r²SCAN+rVV10 gives Mg3CdS4 [P-43m] a volume of 23 Å³ per atom.
r2SCAN predicts that Nb4GaAlC2 [P-6m2] has a magnetic moment of 0.0 μB per atom.
HSE06 predicts that monoclinic BaPb₂O₂Te [P2₁/m, no. 11] has a computed least direct gap of 2.31 eV and a computed band gap with spin-orbit coupling of 1.97 eV.
r2SCAN gives gamma-tin nitride a formation energy of 0.1 eV per atom.
r2SCAN gives tetragonal CuHg₂BSe₄ [I-42m, no. 121] a formation energy of -0.2 eV per atom.
r²SCAN+D4 predicts that monoclinic Ge₂SeS [P2₁/m, no. 11] has a magnetic moment of 0.0 μB per atom.
r2SCAN predicts that Lu2ScNiC4 [Immm] has a formation energy of -0.4 eV per atom.
HSE06+D3 predicts that monoclinic Ag₂ZnGeTe₃S [Cm, no. 8] has a volume of 27 Å³ per atom.
r2SCAN gives the (001) surface of Ca20Ge9Si3O44 [P1] a surface energy of 0.9 J/m².
r2SCAN gives tetragonal ScIn₂Sn [P4/mmm, no. 123] a volume of 23 Å³ per atom.
r2SCAN predicts that the (111) facet of cubic ScNi₄Au [F-43m, no. 216] has a surface energy of 2.0 J/m².
r2SCAN predicts that tetragonal Pt₂MnAl [I4/mmm, no. 139] (remark: the magnetic order is undecided) has a largest atomic moment of 4.02 μB, a magnetisation of 0.00 T, a size of the spin polarisation at Fermi level of 0.00 % and a lead of parallel spins over the best other order of -2 meV per magnetic atom.
the study of a defect (r²SCAN, against HSE06's band edges) predicts that interstitial Fe in Ag2BeSiS4 [I-4] has a defect's formation energy in mid-gap, under the growth that favours it of 2.99 eV and an interstitial's formation energy in mid-gap, from its element of 2.34 eV.
r2SCAN gives tetragonal K₁₀O₃I₄ [I4/mmm, no. 139] a shear modulus of 11 GPa and a Young's modulus of 27 GPa.
HSE06 gives triclinic Li₁₆MgFe₈B₇O₃₂ [P1, no. 1] a computed band gap of 1.7 eV.
r2SCAN gives monoclinic IrSb₂ [P2₁/c, no. 14] a shear modulus of 82 GPa and a Young's modulus of 204 GPa.
Experiment gives LaMnO3 (Pnma) a density of 6600 kg/m³, or 6.6 g/cm³ (298 K, from lattice constants) and a cohesive energy of 6.084 eV per atom (perovskite). r2SCAN gives LaMnO3 [Pnma] a density of 6.68 g/cm³, an energy above competing phases of -31 meV/atom, a cohesive energy of 6.15 eV/atom and a states at Fermi level of 0.09 per eV per atom.
r2SCAN gives monoclinic Ac₅Pt₂O₁₂ [C2/m, no. 12] a magnetic moment of 0.1 μB per atom.
r2SCAN predicts that ScFe2 [Fd-3m] has an energy of the cheapest swap of two unlike atoms of 2.14 eV.
PBEsol gives the (221) facet of FeSi-type rhenium monosilicide a surface energy of 2.8 J/m².
r2SCAN gives Cl in an interstitial position (Clᵢ) in monoclinic yttrium carbodiimide [C2/m, no. 12] a volume that one added Cl atom takes up of 11.4 Å³ and a change of the cell's net moment with one Cl atom added of 1 μB.
Experiment gives Cu2O (Pn-3m) a formation enthalpy of -0.575 eV/atom (298 K). r2SCAN predicts that cuprite cuprous oxide has a formation energy of -0.5 eV per atom.
r²SCAN+rVV10 predicts that triclinic Hg₇Cd₈RuSe₈S₈ [P1, no. 1] has a shear modulus of 14 GPa and a Young's modulus of 38 GPa.
r²SCAN+rVV10 gives the neutral In vacancy (V(In)) in orthorhombic tetraindium tritelluride [Pnnm, no. 58] a change of the net moment by a vacancy of 0.00 μB.